First-principles data

Q: What does r²SCAN+U give for FeCoGe2O6 [C2/c, No. 15]?
A: The rms vibrational amplitude of cobalt along a single axis at T = 0 K is 0.042 angstrom, the rms vibrational amplitude of iron along a single axis at T = 0 K is 0.041 angstrom, the rms vibrational amplitude of germanium along a single axis at T = 0 K is 0.035 angstrom and the rms vibrational amplitude of oxygen along a single axis at T = 0 K is 0.055 angstrom.

Q: What does r²SCAN+U give for CaF<sub>6</sub>MgNi [P-31c, #163]?
A: The rms vibrational amplitude of calcium along a single axis at T = 0 K is 0.048 angstrom, the rms vibrational amplitude of magnesium along a single axis at T = 0 K is 0.051 angstrom, the rms vibrational amplitude of nickel along a single axis at T = 0 K is 0.041 angstrom and the rms vibrational amplitude of fluorine along a single axis at T = 0 K is 0.062 angstrom.

Q: What does r²SCAN+rVV10 give for Ag<sub>3</sub>CuIn<sub>4</sub>Te<sub>8</sub> [P-4, #81]?
A: The rms vibrational amplitude of silver along a single axis at T = 0 K is 0.054 angstrom, the rms vibrational amplitude of copper along a single axis at T = 0 K is 0.055 angstrom, the rms vibrational amplitude of indium along a single axis at T = 0 K is 0.044 angstrom and the rms vibrational amplitude of tellurium along a single axis at T = 0 K is 0.042 angstrom.

Task: estimate the r²SCAN result for half-Heusler yttrium platinum antimonide.
Answer: rms vibrational amplitude of yttrium along a single axis at T = 0 K 0.036 angstrom, rms vibrational amplitude of platinum along a single axis at T = 0 K 0.033 angstrom and rms vibrational amplitude of antimony along a single axis at T = 0 K 0.034 angstrom

Task: estimate the r²SCAN result for A15 vanadium-gallium.
Answer: rms vibrational amplitude of vanadium along a single axis at T = 0 K 0.042 angstrom and rms vibrational amplitude of gallium along a single axis at T = 0 K 0.038 angstrom

Task: estimate the r²SCAN+rVV10 result for Cs3RbCl4 [Cmmm].
Answer: rms vibrational amplitude of cesium along a single axis at T = 0 K 0.053 angstrom, rms vibrational amplitude of rubidium along a single axis at T = 0 K 0.058 angstrom and rms vibrational amplitude of chlorine along a single axis at T = 0 K 0.071 angstrom

Task: estimate the r²SCAN+rVV10 result for BiSbTe [Pnma].
Answer: rms vibrational amplitude of bismuth along a single axis at T = 0 K 0.039 angstrom, rms vibrational amplitude of antimony along a single axis at T = 0 K 0.043 angstrom and rms vibrational amplitude of tellurium along a single axis at T = 0 K 0.043 angstrom

Q: What does r²SCAN+U give for FO<sub>3</sub>V<sub>2</sub> [Cmcm, #63]?
A: The rms vibrational amplitude of vanadium along a single axis at T = 0 K is 0.038 angstrom, the rms vibrational amplitude of oxygen along a single axis at T = 0 K is 0.055 angstrom and the rms vibrational amplitude of fluorine along a single axis at T = 0 K is 0.059 angstrom.

Task: estimate the r²SCAN+rVV10 result for Ca2Sb [I4/mmm].
Answer: rms vibrational amplitude of calcium along a single axis at T = 0 K 0.056 angstrom and rms vibrational amplitude of antimony along a single axis at T = 0 K 0.040 angstrom

Q: What does r²SCAN give for tetralithium pyrophosphate [P-1, #2]?
A: The rms vibrational amplitude of lithium along a single axis at T = 0 K is 0.083 angstrom, the rms vibrational amplitude of phosphorus along a single axis at T = 0 K is 0.042 angstrom and the rms vibrational amplitude of oxygen along a single axis at T = 0 K is 0.060 angstrom.

Task: estimate the r²SCAN result for Hf2Ni [I4/mcm].
Answer: rms vibrational amplitude of hafnium along a single axis at T = 0 K 0.033 angstrom and rms vibrational amplitude of nickel along a single axis at T = 0 K 0.043 angstrom

Task: estimate the r²SCAN result for scandium sesquisulfide [C2/m, #12].
Answer: rms vibrational amplitude of scandium along a single axis at T = 0 K 0.047 angstrom and rms vibrational amplitude of sulfur along a single axis at T = 0 K 0.050 angstrom

Task: estimate the r²SCAN result for AgCr<sub>4</sub>MgSe<sub>8</sub> [F-43m, #216].
Answer: rms vibrational amplitude of silver along a single axis at T = 0 K 0.044 angstrom, rms vibrational amplitude of magnesium along a single axis at T = 0 K 0.058 angstrom, rms vibrational amplitude of chromium along a single axis at T = 0 K 0.045 angstrom and rms vibrational amplitude of selenium along a single axis at T = 0 K 0.042 angstrom

Task: estimate the r²SCAN result for CuMnSnS4 [Imma].
Answer: rms vibrational amplitude of copper along a single axis at T = 0 K 0.050 angstrom, rms vibrational amplitude of manganese along a single axis at T = 0 K 0.046 angstrom, rms vibrational amplitude of tin along a single axis at T = 0 K 0.038 angstrom and rms vibrational amplitude of sulfur along a single axis at T = 0 K 0.051 angstrom

Task: estimate the r²SCAN+rVV10 result for GaLa<sub>5</sub>Se<sub>8</sub> [I-4, #82].
Answer: rms vibrational amplitude of lanthanum along a single axis at T = 0 K 0.037 angstrom, rms vibrational amplitude of gallium along a single axis at T = 0 K 0.066 angstrom and rms vibrational amplitude of selenium along a single axis at T = 0 K 0.044 angstrom

Task: estimate the r²SCAN result for LaGeBO5 [P31].
Answer: rms vibrational amplitude of lanthanum along a single axis at T = 0 K 0.033 angstrom, rms vibrational amplitude of germanium along a single axis at T = 0 K 0.035 angstrom, rms vibrational amplitude of boron along a single axis at T = 0 K 0.050 angstrom and rms vibrational amplitude of oxygen along a single axis at T = 0 K 0.058 angstrom

Q: What does r²SCAN give for AgCu<sub>7</sub> [Fm-3m, #225]?
A: The rms vibrational amplitude of copper along a single axis at T = 0 K is 0.044 angstrom and the rms vibrational amplitude of silver along a single axis at T = 0 K is 0.035 angstrom.

Task: estimate the r²SCAN result for yavapaiite-type BaGeO<sub>8</sub>P<sub>2</sub>.
Answer: rms vibrational amplitude of barium along a single axis at T = 0 K 0.039 angstrom, rms vibrational amplitude of germanium along a single axis at T = 0 K 0.034 angstrom, rms vibrational amplitude of phosphorus along a single axis at T = 0 K 0.038 angstrom and rms vibrational amplitude of oxygen along a single axis at T = 0 K 0.057 angstrom

Task: estimate the r²SCAN result for strontium sulphate [P2<sub>1</sub>/c, #14].
Answer: rms vibrational amplitude of strontium along a single axis at T = 0 K 0.041 angstrom, rms vibrational amplitude of sulfur along a single axis at T = 0 K 0.042 angstrom and rms vibrational amplitude of oxygen along a single axis at T = 0 K 0.063 angstrom

Q: What does r²SCAN+rVV10 give for Ba2MgBiSb [Cmc21]?
A: The rms vibrational amplitude of barium along a single axis at T = 0 K is 0.043 angstrom, the rms vibrational amplitude of magnesium along a single axis at T = 0 K is 0.064 angstrom, the rms vibrational amplitude of bismuth along a single axis at T = 0 K is 0.038 angstrom and the rms vibrational amplitude of antimony along a single axis at T = 0 K is 0.041 angstrom.

Q: What does r²SCAN give for TaV<sub>2</sub> Laves phase [Fd-3m, #227]?
A: The rms vibrational amplitude of tantalum along a single axis at T = 0 K is 0.029 angstrom and the rms vibrational amplitude of vanadium along a single axis at T = 0 K is 0.041 angstrom.

Q: What does r²SCAN give for Hf<sub>3</sub>NZn<sub>3</sub> [Fd-3m, #227]?
A: The rms vibrational amplitude of hafnium along a single axis at T = 0 K is 0.029 angstrom, the rms vibrational amplitude of zinc along a single axis at T = 0 K is 0.042 angstrom and the rms vibrational amplitude of nitrogen along a single axis at T = 0 K is 0.051 angstrom.

Task: estimate the r²SCAN+rVV10 result for Ca2CdAs2 [Cmc21].
Answer: rms vibrational amplitude of calcium along a single axis at T = 0 K 0.055 angstrom, rms vibrational amplitude of cadmium along a single axis at T = 0 K 0.042 angstrom and rms vibrational amplitude of arsenic along a single axis at T = 0 K 0.044 angstrom

Q: What does r²SCAN+rVV10 give for rhombohedral bismuth iodide?
A: The rms vibrational amplitude of bismuth along a single axis at T = 0 K is 0.041 angstrom and the rms vibrational amplitude of iodine along a single axis at T = 0 K is 0.050 angstrom.

Q: What does r²SCAN give for NiSn<sub>3</sub>Sr [I4mm, #107]?
A: The rms vibrational amplitude of strontium along a single axis at T = 0 K is 0.047 angstrom, the rms vibrational amplitude of nickel along a single axis at T = 0 K is 0.045 angstrom and the rms vibrational amplitude of tin along a single axis at T = 0 K is 0.040 angstrom.

Q: What does r²SCAN give for KH [Fm-3m]?
A: The rms vibrational amplitude of potassium along a single axis at T = 0 K is 0.068 angstrom and the rms vibrational amplitude of hydrogen along a single axis at T = 0 K is 0.171 angstrom.

Q: What does r²SCAN give for potassium copper phosphate [Cmce, #64]?
A: The rms vibrational amplitude of potassium along a single axis at T = 0 K is 0.063 angstrom, the rms vibrational amplitude of copper along a single axis at T = 0 K is 0.043 angstrom, the rms vibrational amplitude of phosphorus along a single axis at T = 0 K is 0.043 angstrom and the rms vibrational amplitude of oxygen along a single axis at T = 0 K is 0.062 angstrom.

Q: What does r²SCAN give for AuGaS<sub>2</sub> [R-3m, #166]?
A: The rms vibrational amplitude of gold along a single axis at T = 0 K is 0.042 angstrom, the rms vibrational amplitude of gallium along a single axis at T = 0 K is 0.045 angstrom and the rms vibrational amplitude of sulfur along a single axis at T = 0 K is 0.047 angstrom.

Task: estimate the r²SCAN result for Bi<sub>4</sub>MgO<sub>9</sub> [P2/c, #13].
Answer: rms vibrational amplitude of bismuth along a single axis at T = 0 K 0.030 angstrom, rms vibrational amplitude of magnesium along a single axis at T = 0 K 0.062 angstrom and rms vibrational amplitude of oxygen along a single axis at T = 0 K 0.062 angstrom

Q: What does r²SCAN give for weberite Naples yellow [Ima2, #46]?
A: The rms vibrational amplitude of lead along a single axis at T = 0 K is 0.036 angstrom, the rms vibrational amplitude of antimony along a single axis at T = 0 K is 0.029 angstrom and the rms vibrational amplitude of oxygen along a single axis at T = 0 K is 0.059 angstrom.

Q: What does r²SCAN give for AlCNSi [P3m1, #156]?
A: The rms vibrational amplitude of aluminum along a single axis at T = 0 K is 0.042 angstrom, the rms vibrational amplitude of silicon along a single axis at T = 0 K is 0.039 angstrom, the rms vibrational amplitude of carbon along a single axis at T = 0 K is 0.047 angstrom and the rms vibrational amplitude of nitrogen along a single axis at T = 0 K is 0.047 angstrom.

Task: estimate the r²SCAN result for BaBiIO<sub>2</sub> [Cmcm, #63].
Answer: rms vibrational amplitude of barium along a single axis at T = 0 K 0.039 angstrom, rms vibrational amplitude of bismuth along a single axis at T = 0 K 0.033 angstrom, rms vibrational amplitude of oxygen along a single axis at T = 0 K 0.061 angstrom and rms vibrational amplitude of iodine along a single axis at T = 0 K 0.047 angstrom